| Crystal | Space group | Case | Method | Remark | Result |
|---|---|---|---|---|---|
| Si4N5 | C2/m | temperature: 300 | Boltzmann equation in r2SCAN | - | average κL at 300 K (BTE, r2SCAN) 140.87 W/mK; r2SCAN phonon thermal conductivity κph in the direction of poorest heat conduction at 300 K 73.6 W/mK; ratio of the largest to the smallest principal lattice thermal conductivity at 300 K calculated with r2SCAN 3.6; r2SCAN average phonon linewidth-to-frequency ratio at 300 K 0.2 %; proportion of κL due to wave-like phonon tunnelling at 300 K (Boltzmann equation, r2SCAN) 0.11 % |
| In2MoN4 | Fd-3m | temperature: 300, grain: 20 | Boltzmann equation in r2SCAN+rVV10 | - | average κL at 300 K (BTE, r2SCAN) 17.54 W/mK; lowest directional κL at 300 K (r2SCAN, phonon BTE) 17.54 W/mK; anisotropy factor κ_lat(max)/κ_lat(min) at T = 300 K from the BTE with the r2SCAN meta-GGA 1.00; mean ratio of phonon line width to phonon frequency at 300 K (DFT-BTE, r2SCAN) 1.82 %; proportion of κL due to wave-like phonon tunnelling at 300 K (Boltzmann equation, r2SCAN) 2.94 %; orientationally averaged lattice contribution to the thermal conductivity for a crystallite size of 20 nm at 300 K (vdW-corrected r2SCAN) 4.27 W/mK |
| UPbK2O6 | Fm-3m | temperature: 300 | Boltzmann equation in r2SCAN | - | average κL at 300 K (BTE, r2SCAN) 4.12 W/mK; lowest directional κL at 300 K (r2SCAN, phonon BTE) 4.12 W/mK; anisotropy factor κ_lat(max)/κ_lat(min) at T = 300 K from the BTE with the r2SCAN meta-GGA 1.00; mean ratio of phonon line width to phonon frequency at 300 K (DFT-BTE, r2SCAN) 4.82 %; proportion of κL due to wave-like phonon tunnelling at 300 K (Boltzmann equation, r2SCAN) 12.26 % |
| SnCd3Na2O6 | Fddd | temperature: 300 | Boltzmann equation in r2SCAN | - | average κL at 300 K (BTE, r2SCAN) 2.72 W/mK; lowest directional κL at 300 K (r2SCAN, phonon BTE) 2.20 W/mK; anisotropy factor κ_lat(max)/κ_lat(min) at T = 300 K from the BTE with the r2SCAN meta-GGA 1.52; r2SCAN average phonon linewidth-to-frequency ratio at 300 K 3.3 %; proportion of the phonon thermal conductivity due to interband tunnelling at 300 K in r2SCAN 18 % |
| Ga2BeGeN4 | Pmn21 | temperature: 300 | Boltzmann equation in r2SCAN | - | average κL at 300 K (BTE, r2SCAN) 67.79 W/mK; r2SCAN phonon thermal conductivity κph in the direction of poorest heat conduction at 300 K 62.5 W/mK; anisotropy factor κ_lat(max)/κ_lat(min) at T = 300 K from the BTE with the r2SCAN meta-GGA 1.13; mean ratio of phonon line width to phonon frequency at 300 K (DFT-BTE, r2SCAN) 0.30 %; proportion of κL due to wave-like phonon tunnelling at 300 K (Boltzmann equation, r2SCAN) 0.23 % |
| AlAgTe2 | I-42d | temperature: 300 | Boltzmann equation in r2SCAN+rVV10 | - | average κL at 300 K (BTE, r2SCAN) 1.50 W/mK; lowest directional κL at 300 K (r2SCAN, phonon BTE) 1.43 W/mK; anisotropy factor κ_lat(max)/κ_lat(min) at T = 300 K from the BTE with the r2SCAN meta-GGA 1.08; mean ratio of phonon line width to phonon frequency at 300 K (DFT-BTE, r2SCAN) 2.72 %; proportion of κL due to wave-like phonon tunnelling at 300 K (Boltzmann equation, r2SCAN) 5.67 % |
| MoCsBr4 | P21/c | temperature: 300 | Boltzmann equation in r2SCAN | without scattering by spins | average κL at 300 K (BTE, r2SCAN) 0.24 W/mK; lowest directional κL at 300 K (r2SCAN, phonon BTE) 0.13 W/mK; anisotropy factor κ_lat(max)/κ_lat(min) at T = 300 K from the BTE with the r2SCAN meta-GGA 2.58 |
| calcite-type AlBO3 | R-3c | temperature: 300 | Boltzmann equation in r2SCAN | - | average κL at 300 K (BTE, r2SCAN) 44.32 W/mK; r2SCAN phonon thermal conductivity κph in the direction of poorest heat conduction at 300 K 42.5 W/mK; anisotropy factor κ_lat(max)/κ_lat(min) at T = 300 K from the BTE with the r2SCAN meta-GGA 1.06; mean ratio of phonon line width to phonon frequency at 300 K (DFT-BTE, r2SCAN) 0.55 %; proportion of κL due to wave-like phonon tunnelling at 300 K (Boltzmann equation, r2SCAN) 1.03 % |
| InTlSe2 | R3m | temperature: 300 | Boltzmann equation in r2SCAN+rVV10 | - | average κL at 300 K (BTE, r2SCAN) 1.13 W/mK; lowest directional κL at 300 K (r2SCAN, phonon BTE) 0.91 W/mK; anisotropy factor κ_lat(max)/κ_lat(min) at T = 300 K from the BTE with the r2SCAN meta-GGA 1.37; mean ratio of phonon line width to phonon frequency at 300 K (DFT-BTE, r2SCAN) 4.89 %; proportion of κL due to wave-like phonon tunnelling at 300 K (Boltzmann equation, r2SCAN) 11.48 % |
| BiMg3N | P63/mmc | temperature: 300 | Boltzmann equation in r2SCAN+rVV10 | - | average κL at 300 K (BTE, r2SCAN) 3.86 W/mK; lowest directional κL at 300 K (r2SCAN, phonon BTE) 3.78 W/mK; anisotropy factor κ_lat(max)/κ_lat(min) at T = 300 K from the BTE with the r2SCAN meta-GGA 1.06; mean ratio of phonon line width to phonon frequency at 300 K (DFT-BTE, r2SCAN) 1.89 %; proportion of κL due to wave-like phonon tunnelling at 300 K (Boltzmann equation, r2SCAN) 11.28 % |
| BaLa2ThB4O12 | P-1 | temperature: 300 | Boltzmann equation in r2SCAN | - | average κL at 300 K (BTE, r2SCAN) 2.05 W/mK; lowest directional κL at 300 K (r2SCAN, phonon BTE) 1.87 W/mK; anisotropy factor κ_lat(max)/κ_lat(min) at T = 300 K from the BTE with the r2SCAN meta-GGA 1.21; r2SCAN average phonon linewidth-to-frequency ratio at 300 K 2.9 %; proportion of κL due to wave-like phonon tunnelling at 300 K (Boltzmann equation, r2SCAN) 21.02 % |
| behierite (TaBO4) | - | temperature: 300 | Boltzmann equation in r2SCAN | - | average κL at 300 K (BTE, r2SCAN) 45.96 W/mK; r2SCAN phonon thermal conductivity κph in the direction of poorest heat conduction at 300 K 43.0 W/mK; anisotropy factor κ_lat(max)/κ_lat(min) at T = 300 K from the BTE with the r2SCAN meta-GGA 1.20; mean ratio of phonon line width to phonon frequency at 300 K (DFT-BTE, r2SCAN) 0.65 %; proportion of κL due to wave-like phonon tunnelling at 300 K (Boltzmann equation, r2SCAN) 1.00 % |
| GaZnHgCuTe4 | I-4 | temperature: 300 | Boltzmann equation in r2SCAN | - | average κL at 300 K (BTE, r2SCAN) 2.72 W/mK; lowest directional κL at 300 K (r2SCAN, phonon BTE) 2.35 W/mK; anisotropy factor κ_lat(max)/κ_lat(min) at T = 300 K from the BTE with the r2SCAN meta-GGA 1.23; mean ratio of phonon line width to phonon frequency at 300 K (DFT-BTE, r2SCAN) 1.84 %; proportion of κL due to wave-like phonon tunnelling at 300 K (Boltzmann equation, r2SCAN) 2.86 % |
| SnPtO4 | P2/m | temperature: 300 | Boltzmann equation in r2SCAN | - | average κL at 300 K (BTE, r2SCAN) 35.66 W/mK; r2SCAN phonon thermal conductivity κph in the direction of poorest heat conduction at 300 K 3.51 W/mK; ratio of the largest to the smallest principal lattice thermal conductivity at 300 K calculated with r2SCAN 21.7; r2SCAN average phonon linewidth-to-frequency ratio at 300 K 0.5 %; proportion of κL due to wave-like phonon tunnelling at 300 K (Boltzmann equation, r2SCAN) 1.00 % |
| MgTa2O6 | P42/mnm | temperature: 300, grain: 20 | Boltzmann equation in r2SCAN | - | average κL at 300 K (BTE, r2SCAN) 6.32 W/mK; lowest directional κL at 300 K (r2SCAN, phonon BTE) 5.63 W/mK; anisotropy factor κ_lat(max)/κ_lat(min) at T = 300 K from the BTE with the r2SCAN meta-GGA 1.18; mean ratio of phonon line width to phonon frequency at 300 K (DFT-BTE, r2SCAN) 3.20 %; proportion of κL due to wave-like phonon tunnelling at 300 K (Boltzmann equation, r2SCAN) 8.57 %; r²SCAN κl,avg at T = 300 K and grain size d = 20 nm 3.2 W/mK |
| TaCu2LiTe4 | P-42m | temperature: 300 | Boltzmann equation in r2SCAN+rVV10 | - | average κL at 300 K (BTE, r2SCAN) 5.11 W/mK; lowest directional κL at 300 K (r2SCAN, phonon BTE) 3.22 W/mK; anisotropy factor κ_lat(max)/κ_lat(min) at T = 300 K from the BTE with the r2SCAN meta-GGA 1.88; mean ratio of phonon line width to phonon frequency at 300 K (DFT-BTE, r2SCAN) 1.74 %; proportion of κL due to wave-like phonon tunnelling at 300 K (Boltzmann equation, r2SCAN) 0.78 % |
| PdCs2Se16 | P-4b2 | temperature: 300 | Boltzmann equation in r2SCAN+rVV10 | - | average κL at 300 K (BTE, r2SCAN) 0.30 W/mK; lowest directional κL at 300 K (r2SCAN, phonon BTE) 0.23 W/mK; anisotropy factor κ_lat(max)/κ_lat(min) at T = 300 K from the BTE with the r2SCAN meta-GGA 1.41; mean fractional phonon linewidth ⟨Γ/ω⟩ at T = 300 K from vdW-corrected r²SCAN 5.6 %; relative coherence contribution to the lattice thermal conductivity at 300 K (dispersion-corrected r2SCAN) 51 % |
| Sn3PtSe4S4 | P-3m1 | temperature: 300 | Boltzmann equation in r2SCAN+rVV10 | - | average κL at 300 K (BTE, r2SCAN) 12.54 W/mK; mean fractional phonon linewidth ⟨Γ/ω⟩ at T = 300 K from vdW-corrected r²SCAN 1.5 %; proportion of κL due to wave-like phonon tunnelling at 300 K (Boltzmann equation, r2SCAN) 1.39 % |
| Tl2GaTiAs3O12 | P213 | temperature: 300 | Boltzmann equation in r2SCAN | - | average κL at 300 K (BTE, r2SCAN) 0.99 W/mK; lowest directional κL at 300 K (r2SCAN, phonon BTE) 0.99 W/mK; anisotropy factor κ_lat(max)/κ_lat(min) at T = 300 K from the BTE with the r2SCAN meta-GGA 1.00; r2SCAN average phonon linewidth-to-frequency ratio at 300 K 5.8 %; proportion of the phonon thermal conductivity due to interband tunnelling at 300 K in r2SCAN 79 % |
| Be7Ag2Te8 | P-4m2 | temperature: 300 | Boltzmann equation in r2SCAN+rVV10 | - | average κL at 300 K (BTE, r2SCAN) 2.71 W/mK; mean fractional phonon linewidth ⟨Γ/ω⟩ at T = 300 K from vdW-corrected r²SCAN 2.7 %; proportion of κL due to wave-like phonon tunnelling at 300 K (Boltzmann equation, r2SCAN) 10.81 % |
| Re4PS8Br2 | P-1 | temperature: 300 | Boltzmann equation in r2SCAN+rVV10 | - | average κL at 300 K (BTE, r2SCAN) 4.82 W/mK; mean ratio of phonon line width to phonon frequency at 300 K (DFT-BTE, r2SCAN) 6.60 %; proportion of κL due to wave-like phonon tunnelling at 300 K (Boltzmann equation, r2SCAN) 4.00 % |
| SnAgCu2P7 | P21/m | temperature: 300 | Boltzmann equation in r2SCAN | - | average κL at 300 K (BTE, r2SCAN) 2.85 W/mK; lowest directional κL at 300 K (r2SCAN, phonon BTE) 2.51 W/mK; anisotropy factor κ_lat(max)/κ_lat(min) at T = 300 K from the BTE with the r2SCAN meta-GGA 1.39; mean ratio of phonon line width to phonon frequency at 300 K (DFT-BTE, r2SCAN) 1.36 %; proportion of κL due to wave-like phonon tunnelling at 300 K (Boltzmann equation, r2SCAN) 5.15 % |
| Tl2SiTe3 | Pnma | temperature: 300 | Boltzmann equation in r2SCAN+rVV10 | - | average κL at 300 K (BTE, r2SCAN) 0.45 W/mK; lowest directional κL at 300 K (r2SCAN, phonon BTE) 0.20 W/mK; anisotropy factor κ_lat(max)/κ_lat(min) at T = 300 K from the BTE with the r2SCAN meta-GGA 4.35; mean ratio of phonon line width to phonon frequency at 300 K (DFT-BTE, r2SCAN) 6.30 %; proportion of κL due to wave-like phonon tunnelling at 300 K (Boltzmann equation, r2SCAN) 21.00 % |
| Sn4CuCs3 | Pmmn | temperature: 300 | Boltzmann equation in r2SCAN | - | average κL at 300 K (BTE, r2SCAN) 0.41 W/mK; lowest directional κL at 300 K (r2SCAN, phonon BTE) 0.25 W/mK; anisotropy factor κ_lat(max)/κ_lat(min) at T = 300 K from the BTE with the r2SCAN meta-GGA 2.73; r2SCAN average phonon linewidth-to-frequency ratio at 300 K 4.7 %; proportion of the phonon thermal conductivity due to interband tunnelling at 300 K in r2SCAN 14 % |